Simulation summary

We ran PBEsol on a Sc4Zr(110) slab (I4/m, tetragonal) (slab thickness = 10.1 Å) and found that its density of states within about 0.2 eV of the Fermi level is 1.521 states/eV per atom.
We ran SCAN+rVV10 on the (110) surface of VCrRuGa (F-43m) (8.4 Å film) (remark: doubtful) and found that its density of states within about 0.2 eV of the Fermi level is 0.574 states/eV per atom, its spin polarisation near the Fermi level is -0.85 % and its largest spin moment on one atom is 3.597 μB.
We ran PET-OMat-S (machine-learned potential) on CaLa2Ag6 (P6/mmm, hexagonal) and found that its volume is 24.8 Å³/atom.
We ran r²SCAN on neutral antisite Y on the Na sublattice (Y_Na) (site 2 of 2) in KNa2YCl6 (R3, rhombohedral) (30 atoms per supercell, pure elements as reference) and found that its formation energy is 2.22 eV.
We ran TASK on NbIr3 (Pm-3m, cubic) and found that its density of states within about 0.4 eV of the Fermi level is 0.371 states/eV per atom.
We ran rigid-ion Morse (force field) on a Co2Ge3O8(100) slab (C2/m, monoclinic) (slab thickness = 4.8 Å) and found that its surface energy is 0.87 J/m2.
We ran r²SCAN on an α-HoSF(100) slab (slab thickness = 3.7 Å) (remark: doubtful: the reference from which the result counts may be unsound) and found that its surface energy is 0.06 J/m2.
We ran PBEsol on a neutral Hf vacancy (V_Hf) in ordered Hf0.5Zr0.25Ti0.25Si2 (C222, orthorhombic) (24 atoms per supercell, pure elements as reference) and found that its formation energy is 4.21 eV.
When NaBeSb (P6_3/mmc, hexagonal) is calculated with r²SCAN+D4 (remark: doubtful: it includes the strain energy of another functional's geometry), the formation energy is -0.29 eV/atom.
When a neutral O vacancy (site 4 of 6) in Zn3InFeO6 (R3m) (33-atom cell) is calculated with HSE06 (remark: not the ground state), the density of states within about 0.4 eV of the Fermi level is 0.040 states/eV per atom, the spin polarisation near the Fermi level is 42.12 %, the net spin moment of the cell is 14.99 μB and the largest spin moment on one atom is 4.055 μB.
When neutral interstitial Sc (Sc_i) in ordered Sc3Ga0.25Al0.75 (P4/mmm, tetragonal) (32 atoms per supercell) is calculated with r²SCAN, the largest shift of a host atom is 1.636 Å.
We ran r²SCAN on the (100) surface of FeB (Cmcm) (5.7 Å film) and found that its density of states within about 0.2 eV of the Fermi level is 0.523 states/eV per atom, its spin polarisation near the Fermi level is -45.63 % and its largest spin moment on one atom is 2.353 μB.